Calculated properties

With r²SCAN, we obtain for CsP$_{2}$ (P2$_{1}$/m) a formation energy of -0.5 eV/atom.